First-principles data

Crystal & Space group & Functional & Remark & Mixing energy relative to Pb$_{5}$SSe$_{4}$ and Pb$_{5}$TeSe$_{4}$ in the C2/m structure [meV atom⁻¹] \\
\hline
ordered PbTe$_{0.1}$S$_{0.1}$Se$_{0.8}$ & P-1, no. 2 & WC & doubtful: it includes the strain energy of another functional's geometry & 3.817 \\